Crystal & Symmetry & System & Method & Remark & Result \\
\hline
OH/H-terminated Si(100)-(2×1) (one of each per dimer, all OH on the same side of the dimer row) & - & C atom (in CHF2; bonded to H and 2 F, and to O of the surface) of reacted CF2 (turned into CHF2 (with H from the slab, on O)), adsorbate coverage of 0.85 per nm² & r2SCAN ΔSCF on r2SCAN+rVV10 geometries & not checked against measurements; other products may be lower & initial-state contribution to the C 1s core-level shift relative to C bonded to 2 F in gas-phase CF$_{2}$ -0.02 eV \\
pair of neutral F and Al atoms in vacuum & - & lowest state found, impact parameter b = 0, vs. E$_{cm}$ & scalar-relativistic CCSD(T) & not checked against measurements & distance of closest approach r$_{0}$ at E = 1000 eV 0.3227 Å; distance of closest approach r$_{0}$ at E = 3000 eV 0.1918 Å \\
sinoite (disilicon dinitride oxide) & - & antimony on the silicon site & HSE & a charge may not be stable; this method missed its lab check on levels & ZPL (e⁻ capture at q = 0) 3.33 eV; Franck–Condon relaxation energy on electron trapping by the 0 charge state 1.35 eV; average phonon energy ⟨ħω⟩ for electron trapping at a defect of charge 0 80 meV; lower bound on the Huang–Rhys factor S for electron capture in charge state 0 16.8; classical barrier height E$_{b}$ for radiationless electron capture at defect charge 0 0.72 eV; luminescence band maximum for radiative capture of an electron by the defect with charge 0 1.97 eV \\
HfO2 & Pca21 & interstitial B & DD-RSH-CAM & - & nearest-neighbor B-O distance (charge state +3) 1.43 Å; nearest-neighbor B-O distance (charge state +1) 1.43 Å; nearest-neighbor B-O distance (charge state -1) 1.48 Å \\